Calculated properties

PBEsol ΔSCF on r2SCAN+rVV10 geometries predicts that a surface Hf atom (bonded to 5 O and N, and to C of the adsorbate; 1.3 Å below the adsorbate-free surface's top heavy atom) beside intact adsorbed CO on aminated (001)-oriented monoclinic HfO2 with surface densities of 3.8 nm⁻² for bridging NH2 and 3.8 nm⁻² for bridging OH (surface concentration Γ = 0.95 nm⁻²) (remark: its lab check passed, but had no case like this; the surface is metastable, as it has a lower form; its calibration, in a metal, may not carry over; less sure for a transition metal in a compound) has a Hf 4f7/2 BE (vs. E_vac of the adsorbate-free surface, one-point calibration to experiment) of 20.25 eV.